{"formula": "CeVSb3", "sg": "Pbcm", "xc": "r2SCAN+rVV10", "resistivity times mean free path along worst axis [×10⁻¹⁶ Ω m²]": 214, "spin polarisation of current [%]": -14}